Calculated properties

Formula	Symmetry	Theory	Scandium 3d occupation number per atom	Sc 3d-band center vs. EF (occupied states) [eV]	Titanium 3d occupation number per atom	Ti 3d-band center vs. EF (occupied states) [eV]	Platinum 5d occupation number per atom	Pt 5d-band center vs. EF (occupied states) [eV]
intermetallic SrScTiPt2	#119	r²SCAN	1.9	-2.48	2.9	-1.87	9.0	-3.97